pristine Cu(110), ordered monolayer of the thiol C4H10S (R-SH → RS* + ½ H2, R = butyl), Γ = 3.72 molecules nm⁻², 1/cell by optB88-vdW on rev-vdW-DF2 geometries (remark: not checked against measurements; without the metal adatoms that real thiolates bind; a thicker slab binds a little more weakly) -> monolayer formation energy per molecule from the uncoated substrate and the vapor (negative values favorable) -1.79 eV
bare Pt(111), ordered monolayer of the carboxylic acid C12H24O2 (R-COOH → RCOO* + ½ H2, R = undecyl), 5 molecules per nm², 1 per cell by r2SCAN+rVV10 on rev-vdW-DF2 geometries (remark: not checked against measurements) -> monolayer formation energy per molecule from the uncoated substrate and the vapor (negative values favorable) -1.25 eV, work function of the bare surface 5.84 eV